- monoclinic Ni2Cu4Sn7Sb (nickel copper tin antimonide) (space group Pm, monoclinic): r²SCAN (remark: doubtful: it includes the strain energy of another functional's geometry) ΔE_mix vs. R-3m NiCu2Sn4 and R-3m NiCu2Sb4 6.625 meV/atom